Computed values

crystal, case, functional, remark, ionisation energy [eV]
W2TeSe3, 2D slab, DFT-r2SCAN, doubtful, 5.40
GaTe, sheet, DFT-r2SCAN, -, 5.52
GaS, 2D slab, revPBE+D3(BJ), -, 6.25
Mo2SeS3, "2D slab, -0.8% in-plane biaxial strain", DFT-r2SCAN, doubtful, 5.70
Pb2SSe, 2D slab, DFT-PBEsol, doubtful, 4.40
WMoS4, "2D slab, +1% in-plane biaxial strain", PBE0@PBE, -, 6.34
PbPTe3, 2D slab, DFT-PBEsol, -, 5.08
Ga3P3H2, 2D slab, DFT-r2SCAN, doubtful, 3.62